Computed values

* Cu substituting for Al at the (101)[010] symmetric tilt grain boundary in θ-CuAl2, one antisite atom per 0.92 nm²: PBEsol (remark: not checked against measurements; a lower structure of the clean boundary exists) lowest segregation energy, referenced to a substitutional site in bulk CuAl2 (negative values favour segregation) -0.54 eV